Computed values

Formula & Symmetry & Method & Result \\
\hline
half-Heusler HfPdSn & F-43m & GW (G₀W₀@PBE) & calculated VBM–CBM gap 0.70 eV \\
TbHoCoGe$_2$ & C2/m, No. 12 & PBE & volume 19.8 Å^3/atom \\